Q: What does r²SCAN+rVV10 give for TaNb$_{2}$Se$_{4}$S$_{2}$ in Cm?
A: The elastic constant (C44) is 9.4 GPa, the elastic constant (C55) is 9.4 GPa, the elastic constant (C66) is 58.5 GPa, the elastic constant (C15) is -0.7 GPa, the elastic constant (C25) is 0.7 GPa and the elastic constant (C35) is -0.1 GPa.

Q: What does r²SCAN give for SrRu3Sn6 in Cmcm?
A: The mean Bader basin volume (Sr) is 21.6 Å³, the mean Bader basin volume (Ru) is 19.2 Å³ and the mean Bader basin volume (Sn) is 25.7 Å³.

Task: estimate the r²SCAN+rVV10 result for Sr$_{2}$IrC in Immm.
Answer: elastic constant (C11) 343 GPa, elastic constant (C12) 4.9 GPa, elastic constant (C13) 2.4 GPa, elastic constant (C22) 73.2 GPa, elastic constant (C23) 11.9 GPa and elastic constant (C33) 32.5 GPa

Task: estimate the r²SCAN+rVV10 result for Ag$_{3}$TiTe$_{4}$ in P$\bar{4}$3m.
Answer: formation energy -0.28 eV/atom

Q: What does r²SCAN give for VNi6Pt2 in C2/m?
A: The elastic constant (C11) is 300 GPa, the elastic constant (C12) is 190 GPa, the elastic constant (C13) is 175 GPa, the elastic constant (C22) is 314 GPa, the elastic constant (C23) is 182 GPa and the elastic constant (C33) is 333 GPa.

Task: estimate the r²SCAN result for Ni$_{2}$Pd$_{8}$Zn in C2/m.
Answer: volume 14.2 Å³/atom

Task: estimate the r²SCAN result for CaHgF$_{6}$ in R$\bar{3}$.
Answer: effective density of valence states at 300 K 1.2e+21 per cm³, distance to the next valence band of its spin 0.00 eV and distance to the valence top of the other spin 0.65 eV

Task: estimate the r²SCAN+rVV10 result for Ba2InSbO in P21/m.
Answer: bulk modulus 36 GPa

Task: estimate the r²SCAN result for Nb$_{3}$CoB$_{7}$ in Cmcm.
Answer: interband ε2 (3 eV) 14 and interband ε2 (5 eV) 10

Q: What does r²SCAN shifted to the HSE06 gap give for Ag$_{2}$Nb$_{2}$(P$_{2}$O$_{7}$)$_{3}$ in P6$_{3}$/m?
A: The refractive index at long wavelengths is 1.77, the electronic permittivity is 3.15, the refractive index at 589 nm is 1.86, the birefringence at long wavelengths is 0.056, the birefringence at 589 nm is 0.078 and the onset of direct absorption at 1 per μm is 2.75 eV.

Q: What does r²SCAN give for La$_{2}$CoSn$_{4}$ in Amm2?
A: The mean Bader charge (La) is 1.44 e, the mean Bader charge (Co) is -0.45 e and the mean Bader charge (Sn) is -0.61 e.

Task: estimate the r²SCAN shifted to the HSE06 gap result for SrPtH3 in C2/c.
Answer: refractive index at long wavelengths 2.63, electronic permittivity 6.92, refractive index at 589 nm 3.01, birefringence at long wavelengths 0.182, birefringence at 589 nm 0.268 and onset of direct absorption at 1 per μm 2.45 eV

Task: estimate the r²SCAN result for Zr$_{3}$PdZn$_{3}$ in Imm2.
Answer: resistivity times mean free path along worst axis 43.2 ×10⁻¹⁶ Ω m² and spin polarisation of current 9 %

Task: estimate the r²SCAN result for Co$_{2}$RuIr$_{2}$ in P$\bar{3}$m1.
Answer: plasma frequency 6.23 eV, rms Fermi velocity 4.85 ×10⁵ m/s, resistivity times mean free path 6.68 ×10⁻¹⁶ Ω m², lowest plasma frequency 3.23 eV, highest plasma frequency 7.28 eV and resistivity times mean free path along best axis 5.01 ×10⁻¹⁶ Ω m²

Task: estimate the r²SCAN+U+rVV10 result for Ni(N2H5)2(SO4)2 in P-1.
Answer: mean Bader charge (Ni) 1.38 e, mean Bader charge (N) -0.79 e, mean Bader charge (H) 0.50 e, mean Bader charge (S) 4.07 e and mean Bader charge (O) -1.42 e

Q: What does r²SCAN+rVV10 give for Y$_{3}$RuBr$_{3}$ in P2$_{1}$/m?
A: The interband ε2 (3 eV) is 5.8 and the interband ε2 (5 eV) is 5.0.